{"formula": "Si(110), with one H on each top Si atom", "case": "etch step (*Si)(*SiH)2SiH + HF(g) + HF(g) → (*Si)(*SiH)2SiF + HF(g) + H2(g) (HF replacing H, with a second HF as the proton's relay), 1.25 nm² cell", "xc": "r²SCAN+rVV10", "remark": "this method missed its lab check on barriers", "barrier height ΔE‡ above the adsorbed pre-reaction complex [eV]": 1.27, "E_TS (relative to separated reactants) [eV]": 0.72, "reverse barrier height measured from the adsorbed product state [eV]": 2.08}
{"formula": "an adlayer of chd on Ru(10-15)", "case": "1.35 nm² cell, chd: 1,3-cyclohexadiene", "xc": "rev-vdW-DF2", "remark": "not checked against measurements; at best metastable in rev-vdW-DF2", "average E_ads at 2.2 adsorbates/nm², negative for exothermic adsorption [eV]": -2.63}
{"formula": "Mo", "sg": "Im-3m", "case": "[1-10]-oriented step edge on the (110) face, Mo atom coordinated by 13 atoms within 3.25 Å, non-reconstructed (9 9 -2) vicinal with single-height steps separating terraces of width 14.1 Å", "xc": "PBEsol", "displacement Δz from the ideal bulk site along the outward normal of the vicinal surface [Å]": 0.06, "average change from bulk in the lengths of bonds to neighboring atoms [%]": -0.8, "mean energy of the filled d states (E_F set to zero) [eV]": -2.69}
{"formula": "bare monoclinic ZrO2(-111)", "case": "F atom (in C4F4; bonded to C, and to Zr of the surface) of reacted hexafluorobutadiene (split into C4F4 (on O and Zr) and 2 × F (on Zr)), coverage 0.75 per nm²", "xc": "PBEsol ΔSCF on r²SCAN+rVV10 geometries", "remark": "not checked against measurements; other products may be lower", "F 1s BE relative to that of F bound to C in C₄F₆ vapor (1.31 Å from the adjacent heavy atom) [eV]": -3.22}